Simulation summary

compound, space group, system, theory, remark, result
α-gallium(III) nitride, -, "Ge on the Ga site paired with a Ga-site vacancy, charge 0, spin 1, about C1 symmetry, nucleus: Ga with 4 N at 1.92 to 1.95 Å, 1.92 Å from the atom with the most spin, the lower in isotropic coupling's size of 2 such", PBEsol on HSE06 geometries, -, CQ(⁶⁹Ga) 10.9 MHz; ∫(ρ↑ − ρ↓) dV over the atom's Voronoi cell -0.002 electrons
beta-gallium(III) oxide, "C2/m, monoclinic", "C on the O site, charge +1, spin 1/2, on the O site with 3 Ga at a mean 1.87 Å, about Cs symmetry, nucleus: Ga with 3 O at 1.83 to 1.91 Å and 1 C at 1.97 Å, 1.97 Å from the atom with the most spin, mean of 2 alike", HSE06 hybrid DFT, this charge is never the stable one, CQ(⁶⁹Ga) -33.3 MHz; asymmetry parameter η 0.60; ∫(ρ↑ − ρ↓) dV over the atom's Voronoi cell 0.016 electrons; integrated p spin density inside the atomic PAW sphere 0.005 electrons; d-orbital spin population in the atom's PAW sphere 0.009 electrons